Computed values

amorphous InGaZnO4, O atom (bonded to 2 In and 1 Zn; 3.45 Å from the defect) at an O vacancy holding one H (charge +1; as H on metal; the missing O was bonded to 1 In, 2 Ga and 1 Zn; nearest metals Ga at 1.8 Å, Zn at 2.1 Å, In at 2.3 Å, Ga at 2.3 Å and Ga at 3.4 Å) / HSE06 on r²SCAN geometries (remark: such values missed their lab check; a learned potential made the glass) / C_Q (e²qQ/h) of ¹⁷O 5.08 MHz